{"formula": "corundum (Al2O3)", "case": "copper at an interstitial site adjacent to a substitutional zinc impurity at the aluminum site, charge +1, spin 1/2, about C1 symmetry, nucleus: O with 4 Al at 1.91 to 2.10 Å and 1 Cu at 1.97 Å, 1.97 Å from the atom with the most spin", "xc": "hybrid DFT (HSE06)", "smallest-magnitude principal value of the ¹⁷O hyperfine tensor [MHz]": -17.2, "oxygen-17 hyperfine interaction tensor eigenvalue with the middle absolute value [MHz]": -17.3, "largest-magnitude principal value of the ¹⁷O hyperfine tensor [MHz]": -56.4, "A_iso^core(¹⁷O) [MHz]": 9.92}
{"formula": "monoclinic HfO2", "sg": "P21/c", "case": "lithium at an interstitial site adjacent to a substitutional carbon impurity at the oxygen site, charge 0, spin 1/2, on the O site with 4 Hf at a mean 2.20 Å, about C1 symmetry, nucleus: O with 4 Hf at 2.16 to 2.28 Å, 2.64 Å from the atom with the most spin", "xc": "hybrid DFT (HSE06)", "smallest-magnitude principal value of the ¹⁷O hyperfine tensor [MHz]": -6.25, "oxygen-17 hyperfine interaction tensor eigenvalue with the middle absolute value [MHz]": -6.66, "largest-magnitude principal value of the ¹⁷O hyperfine tensor [MHz]": -22.5, "A_iso^core(¹⁷O) [MHz]": 4.02}